DFT results

PaHfN2 [P4/mmm] was studied in r2SCAN, where its net spin moment equals 0.00 μB/atom.
Fm3̄m NaF(100) on a Pm3̄m Ca₃PN(100) substrate, fit 3 was studied in r2SCAN+rVV10, where its ideal work of separation equals 0.546 J m-2, its shortest interfacial contact distance equals 2.33 angstrom and its interfacial dipole energy equals -0.677 eV.
the interface of In₀.₁₂₅Ga₀.₈₇₅As₀.₆₂₅Sb₀.₃₇₅ with In₀.₂₅Al₀.₅₆₂₅Ga₀.₁₈₇₅As₀.₃₇₅Sb₀.₆₂₅, strained to InP (001) was studied in HSE06 + spin-orbit coupling, where its electron barrier from In₀.₁₂₅Ga₀.₈₇₅As₀.₆₂₅Sb₀.₃₇₅ into In₀.₂₅Al₀.₅₆₂₅Ga₀.₁₈₇₅As₀.₃₇₅Sb₀.₆₂₅ equals 0.662 eV, its hole barrier from In₀.₁₂₅Ga₀.₈₇₅As₀.₆₂₅Sb₀.₃₇₅ into In₀.₂₅Al₀.₅₆₂₅Ga₀.₁₈₇₅As₀.₃₇₅Sb₀.₆₂₅ equals -0.0102 eV, its computed bandgap of In₀.₁₂₅Ga₀.₈₇₅As₀.₆₂₅Sb₀.₃₇₅ equals 0.596 eV and its computed bandgap of In₀.₂₅Al₀.₅₆₂₅Ga₀.₁₈₇₅As₀.₃₇₅Sb₀.₆₂₅ equals 1.25 eV.
Within r2SCAN+rVV10, P3̄m1 MgCl₂(0001) on a Pa3̄ MgSe₂(110) substrate is found to have an ideal work of separation of 0.160 J m-2, a shortest interfacial contact distance of 3.17 angstrom and an interfacial dipole energy of -0.122 eV.
the interface of In₀.₆₈₇₅Ga₀.₃₁₂₅As₀.₅₆₂₅P₀.₄₃₇₅ with InAlAs (68.75% In), strained to InP (001) was studied in HSE06 + spin-orbit coupling, where its electron barrier from In₀.₆₈₇₅Ga₀.₃₁₂₅As₀.₅₆₂₅P₀.₄₃₇₅ into In₀.₆₈₇₅Al₀.₃₁₂₅As equals 0.165 eV, its hole barrier from In₀.₆₈₇₅Ga₀.₃₁₂₅As₀.₅₆₂₅P₀.₄₃₇₅ into In₀.₆₈₇₅Al₀.₃₁₂₅As equals -0.0466 eV, its computed bandgap of In₀.₆₈₇₅Ga₀.₃₁₂₅As₀.₅₆₂₅P₀.₄₃₇₅ equals 0.884 eV and its computed bandgap of In₀.₆₈₇₅Al₀.₃₁₂₅As equals 1.00 eV.
Within r2SCAN+rVV10, Fm3̄m Ac(111) on a R3̄m B₆O(0001) substrate is found to have a shortest interfacial contact distance of 2.69 angstrom and an interfacial dipole energy of -1.82 eV.
Within r2SCAN+rVV10 with HSE06 band edges, Imm2 SrSi₆N₈(100) with an I4/mmm Ba₂SnO₄(001) overlayer is found to have a hole barrier from Ba₂SnO₄ into SrSi₆N₈ of -0.265 eV and an electron barrier from SrSi₆N₈ into Ba₂SnO₄ of -0.285 eV.
the Fm3̄m TaC(100)/Fm3̄m SrSe(100) contact was studied in r2SCAN+rVV10 with HSE06 band edges (remark: this method failed a lab check: a barrier's change between two metals on one substrate), where its ΦBn equals 0.601 eV and its ΦBp equals 2.34 eV.